Cu in Fm-3m, No. 225, freestanding 2.27-nm-thick (111)-oriented thin film, 11 atomic layers thick, [10-1] transport direction, T = 300 K
functional: PBEsol on rescaled r2SCAN geometries
remark: not checked against measurements
ballistic conductance per unit width at E − E_F = -0.2 eV: 34.0 G₀/nm
ballistic conductance per unit width at E − E_F = -0.1 eV: 34.4 G₀/nm
ballistic conductance per unit width at E − E_F = +0.1 eV: 35.0 G₀/nm
ballistic conductance per unit width at E − E_F = +0.2 eV: 35.0 G₀/nm

a-Al₂O₃ (7.2 OH/nm²), reaction O-H* + HfCl4 → O-HfCl3* + HCl at a full inhibitor layer of (dimethylamino)trimethylsilane (bound by SiMe3(NMe2) + H* → SiC3H9* + C2H7N; 2.7 per nm²), less one molecule per cell,, 1.11 nm² periodic slab, gas held at 10 Pa
functional: transition-state theory on ωB97M-V//r2SCAN+rVV10
remark: not checked against measurements; one patch of a glass that a learned potential made; the slab has a lower form; with estimated vibrations
Arrhenius activation energy for reaction from the adsorbed state (250 °C): 0.91 eV
common logarithm of the forward reaction rate coefficient (per second, from the adsorbed state) at 250 °C: 4.3
log10 of the rate constant of the reverse reaction in s⁻¹ at 250 °C: 11.0
log10 of the reactive sticking probability at 250 °C: 0.0

the aqueous cleavage of the Si-Cl bond of Si(OSiH3)(OH)2-Cl (a cluster model of SiO2 with leftover Cl) by acid hydrolysis with H3O⁺, 3 further explicit waters, etchant at 1 mol/L, associative path
functional: DLPNO-CCSD(T)/CBS//B3LYP-D4 plus ωB97M-V/SMD solvation
remark: this method missed its lab check; probably too high, as the hydronium must stay beside the bond
G_rel of the reactant complex (RC) at 25 °C, with the infinitely separated reactants set to zero: 33.4 kJ mol⁻¹
G(TS1) − G(separated reactants) for Si–O formation at 25 °C: 66.1 kJ mol⁻¹
G_rel of the intermediate (adduct, 25 °C, separated reactants as reference): 63.1 kJ mol⁻¹
Gibbs free energy of TS2 (Si–Cl bond cleavage with H transfer) relative to the separated reactants at 25 °C: 72.0 kJ mol⁻¹
Gibbs energy ΔG of the post-reactive complex relative to the reactants at infinite separation (25 °C): 37.8 kJ mol⁻¹

surface reaction Al(C₂H₅)₃F_ads → Al(C₂H₅)₃_ads + F_ads on IrAl(110), Al/Ir termination
functional: harmonic transition-state theory on r2SCAN+rVV10//rev-vdW-DF2
remark: the same calculation in rev-vdW-DF2 missed its lab check on barriers; a bond is so stretched that an adsorbate may be little more than its pieces
log10 k_f(200 °C) in s⁻¹: -2.2
log10 k_f(300 °C) in s⁻¹: 0.6
log10 k_f(400 °C) in s⁻¹: 2.5
300 °C reverse rate constant per site at unit coverages, log10(k/s⁻¹): 5.8

O₂ interstitial in melt-quenched amorphous InGaZnO₄ (quench rate: 270 K/ps)
functional: HSE06
remark: a learned potential made the glass; not checked against measurements, and a related check on crystals missed
standard deviation over sites beside voids of the effective correlation energy U: 0.39 eV

hcp Ru(0001) with 7.9 O atoms per nm², deposited at random and annealed, mean of 2 samples, 101 Å² surface cell
functional: LAK + Boltzmann transport
remark: the same calculation in r2SCAN missed its lab check
1 - p (0 for a specular surface): 0.779
thickness-normalised excess resistivity Δρ·d for one surface of a thick film: 5.59 μΩ cm nm

the aqueous oxidation of the Si-Ge bond of Si(GeH3)(OH)2-GeH3 (a cluster model of SiGe) by H2O2 with F⁻, 3 further explicit waters, etchant at 1 mol/L, its parts already together, multistep oxidation
functional: ωB97M-V/C-PCM//B3LYP-D4
remark: this method missed its lab check; ωB97M-V's barriers for Ge and SiGe are far above those from measured etch rates
ΔG‡ at 25 °C (maximum rise in G from the reactants or any prior minimum): 48.8 kJ mol⁻¹
decadic logarithm of the Eyring–Polanyi rate per bond in s⁻¹ at 25 °C with the pre-formed etchant complex at 1 mol dm⁻³: 4.2

(33-62) TB in WC (WC type)
functional: r²SCAN
remark: not checked against measurements
work of separation, W_sep: 4.62 J/m2

antipolar orthorhombic (Pbca) HfO₂ doped with 6.25 cat.% Si, epitaxially strained to the (001) plane of the polar phase at -3% biaxial strain, in its own lowest-energy orientation, single Hf₃₀Si₂O₆₄ SQS
functional: HSE06 on r2SCAN+rVV10 geometries
remark: not checked against measurements
relative energy (polar Pca2_1 film = 0): -32.3 meV per formula unit

a-HfO₂ (6.7 OH/nm²), reaction [CH3S]* + Hf(NMe2)4 → NMe2* + [CH3S]Hf(NMe2)3 (Hf(NMe2)4 = tetrakis(dimethylamido)hafnium) at a full inhibitor layer of methanethiol (bound by MeSH + OH* → CH3S* + H2O; 3.3 per nm²), 1.19 nm² surface unit cell
functional: r2SCAN+rVV10
remark: not checked against measurements; one patch of a glass that a learned potential made; the separated products may be too high
reaction energy between isolated reactants and isolated products: -0.11 eV

polar orthorhombic (Pca21) HfO2 with Y on 12.5% of the cation sites and F on 6.25% of the anion sites, stress-free, one quasi-random Hf28Y4O60F4 cell
functional: LDA
remark: not checked against measurements
a-axis lattice parameter: 5.207 Å
cell length b: 5.021 Å
lattice parameter c: 5.053 Å

gas-phase dissociation ScCp → Sc + Cp
functional: PBE0-D3(BJ)//ωB97X-D3(BJ)
remark: not checked against measurements
energy required to break the bond at T = 0 K: 3.77 eV

a-In-Ga-Zn-O (In:Ga:Zn = 1:4:1) containing an O_i defect, site with a peroxide configuration at q = 0, O–Ga bonds of 1.92 and 1.95 Å on one O, O–Zn of 2.07 Å and O–In of 2.25 Å on the other
functional: HSE06 (relaxed in HSE06)
remark: a learned potential made the glass; not checked against measurements, and a related check on crystals missed; the RPA puts such levels lower in energy; one site in one model
(0/2−) transition level below the conduction band: 1.41 eV

zinc blende GaAs in F-43m, No. 216, diffusion of the P_{As}-V_{As} complex, path: the lowest for long-range travel, charge -1
functional: r²SCAN
migration barrier: 2.38 eV

rutile TiO2 with 1 Y for Ti and 1 Sb for Ti in 8 formula units, lowest arrangement found, stress-free, space group C2/m
functional: r2SCAN+rVV10
remark: not checked against measurements
average length of the bonds to titanium: 1.933 Å
minimum bond length around Ti: 1.831 Å
Ti-site ECoN: 5.3
maximum deviation of titanium from its ideal crystallographic position: 0.25 Å
average length of the bonds to antimony: 1.997 Å
minimum bond length around Sb: 1.976 Å

clean Si(001)-2x1, reaction Te (adatom) + Si (top layer) → Te (top layer) + Si (adatom) (incorporation of an adatom), surface cell area 2.36 nm²
functional: r2SCAN+rVV10
mean length of the bonds between the tellurium adatom and neighbouring substrate atoms: 2.52 Å
average Te–host bond length for Te in the top layer: 2.64 Å